formula	system	method	remark	isotropic hyperfine coupling constant of ¹⁷⁷Hf [MHz]	¹⁷⁷Hf dipolar HFC A_dip (A∥ = A_iso + 2A_dip) [MHz]
monoclinic HfO2	lanthanum incorporated on the hafnium sublattice neighboring niobium incorporated on the hafnium sublattice, charge -1, spin 1/2, about C1 symmetry, nucleus: Hf with 7 O at 2.06 to 2.26 Å, 3.42 Å from the atom with the most spin	DFT-HSE06	hardly checked against measurements for such a metal; the isotropic part lacks core polarization	6.42	0.16